Ru<sub>2</sub>Ir<sub>9</sub>Co (space group P4/mmm) by PET-OMat-S (machine-learned potential) → C<sub>44</sub> 243.8 GPa, polycrystalline Poisson's ratio ν (Hill average) 0.226, polycrystalline longitudinal sound velocity 5.440 km s⁻¹, isotropic aggregate V<sub>S</sub> 3.235 km s⁻¹, Debye temperature from elastic wave velocities 441.4 K
BaMgNH (space group P6<sub>3</sub>mc) by HSE06 → computed energy gap 2.83 eV
MnIr<sub>8</sub> (space group I4/mmm) by TPSS → net magnetic moment μ 0.15 μB/atom
hcp Sn (space group P63/mmc) by GFN1-xTB (tight binding) → G<sub>H</sub> 73.04 GPa, isotropic Young's modulus in the Voigt–Reuss–Hill (VRH) scheme 193.6 GPa, ΔE (vs. I4/mmm phase) -59.09 meV/atom, polycrystalline Poisson's ratio ν (Hill average) 0.326, polycrystalline longitudinal sound velocity 5.360 km s⁻¹, isotropic aggregate V<sub>S</sub> 2.726 km s⁻¹ [observed: Sn (I41/amd): Young's modulus 50 GPa (293 K, annealed), longitudinal speed of sound 3380 m/s, or 3.38 km/s (293 K); Sn (tetragonal, I41/amd): shear modulus 18.4 GPa, Poisson's ratio 0.33 (298 K); Sn (β-Sn (white), I41/amd): transverse speed of sound 1650 m/s (293 K)]